Si: the Si(001) surface with 1 Br, 1 P and 1 Si added, structure 528bdc
functional: PBEsol
E_rel (start = 0): -0.44 eV

HfO2: monoclinic HfO2 with 2 O added, in charge state −2, structure 028ea2
functional: PBEsol
E_rel (start = 0): -0.40 eV